First-principles data

| Compound | Symmetry | System | Theory | Remark | Result |
|---|---|---|---|---|---|
| AuInGe2N4 | I-4, #82 | Zn replacing In, 1 of 4 replaced | PBEsol | doubtful | density of electronic states g(E) within roughly 0.4 eV on either side of the Fermi level 0.149 states/eV per atom |
| CsCl-type RuSi | - | Sn replacing Si, 1 of 16 replaced | LDA | - | density of electronic states g(E) within roughly 0.4 eV on either side of the Fermi level 0.177 states/eV per atom |
| C3Si5 | Amm2, #38 | - | r2SCAN | - | density of electronic states g(E) within roughly 0.4 eV on either side of the Fermi level 0.091 states/eV per atom |
| ordered TiGe0.5Si1.5 | C2, #5 | - | PBE | - | density of electronic states g(E) within roughly 0.4 eV on either side of the Fermi level 0.364 states/eV per atom |
| ZrN | P63/mmc, #194 | - | LDA | - | density of electronic states g(E) within roughly 0.4 eV on either side of the Fermi level 0.271 states/eV per atom |
| ZrMoS4 | P-6m2, #187 | neutral antisite S on the Mo sublattice, 24 atoms per supercell | GFN1-xTB (tight binding) | doubtful: it relaxed to a cell whose proportions differ from the given one's by over 8% | density of electronic states g(E) within roughly 0.4 eV on either side of the Fermi level 0.312 states/eV per atom |
| PdAu | R-3m | neutral Pd-on-Au antisite, 32-atom cell | revTPSS | doubtful | density of electronic states g(E) within roughly 0.4 eV on either side of the Fermi level 0.730 states/eV per atom |
| Si4Ge3C | P-43m, #215 | - | PBE | - | density of electronic states g(E) within roughly 0.4 eV on either side of the Fermi level 0.082 states/eV per atom |
| Nb4N5 | I4/m | - | LDA | - | density of electronic states g(E) within roughly 0.4 eV on either side of the Fermi level 0.242 states/eV per atom |
| R8 Ge | - | P on a lattice site (site 2 of 2), 1 of 32 replaced | PBEsol | - | density of electronic states g(E) within roughly 0.4 eV on either side of the Fermi level 0.201 states/eV per atom |
| HfAlN2 | P-3m1, #164 | - | PBEsol | - | density of electronic states g(E) within roughly 0.4 eV on either side of the Fermi level 0.223 states/eV per atom |
| W2Ga5 | P4/mbm, #127 | - | r²SCAN+rVV10 | - | density of electronic states g(E) within roughly 0.4 eV on either side of the Fermi level 0.379 states/eV per atom |
| hexagonal TaB2 | - | P replacing B, 12.5% P-doped, under +0.75% (0001) epitaxial strain | LDA | - | density of electronic states g(E) within roughly 0.4 eV on either side of the Fermi level 0.397 states/eV per atom |
| AuAgHg2 | Pmm2, #25 | Pd replacing Au, doped with 12.5% palladium, biaxially strained by -1.5% in the ordered crystal's own (001) plane | PBEsol | - | density of electronic states g(E) within roughly 0.4 eV on either side of the Fermi level 0.312 states/eV per atom |
| Pt2Al3 | P-3m1, #164 | Ga replacing Al (11-fold site), 1 of 18 replaced | PBEsol | - | density of electronic states g(E) within roughly 0.4 eV on either side of the Fermi level 0.190 states/eV per atom |
| InC | Fm-3m, #225 | neutral C vacancy, 32 atoms per supercell | r2SCAN | - | density of electronic states g(E) within roughly 0.4 eV on either side of the Fermi level 0.486 states/eV per atom |
| Ge3Bi2Te6 | Cm, #8 | B replacing Ge (site 2 of 3), 1 of 9 replaced | rVV10 | doubtful | density of electronic states g(E) within roughly 0.4 eV on either side of the Fermi level 0.272 states/eV per atom |
| Al2Cu | P2/m, #10 | - | PBEsol | - | density of electronic states g(E) within roughly 0.4 eV on either side of the Fermi level 0.316 states/eV per atom |
| Li3Au | Fm-3m, #225 | - | LDA | - | density of electronic states g(E) within roughly 0.4 eV on either side of the Fermi level 0.335 states/eV per atom |
| Cu2Sb | P4/nmm, #129 | - | LDA | - | density of electronic states g(E) within roughly 0.4 eV on either side of the Fermi level 0.288 states/eV per atom |
| VCoSi | Pnma, #62 | - | PBEsol | - | density of electronic states g(E) within roughly 0.4 eV on either side of the Fermi level 0.788 states/eV per atom |
| WVS4 | P-6m2, #187 | Bi replacing vanadium, 1 of 4 replaced | LDA | - | density of electronic states g(E) within roughly 0.4 eV on either side of the Fermi level 0.359 states/eV per atom; total magnetic moment per cell 0.004 μ_B; max. atomic spin moment ms 0.001 μ_B |
| InGaPSb | P3m1, #156 | neutral P vacancy, 36 atoms per supercell | PBE | - | density of electronic states g(E) within roughly 0.4 eV on either side of the Fermi level 0.203 states/eV per atom |
| 4Hb-TaSe2 | P63/mmc, #194 | - | LDA | - | density of electronic states g(E) within roughly 0.4 eV on either side of the Fermi level 0.562 states/eV per atom |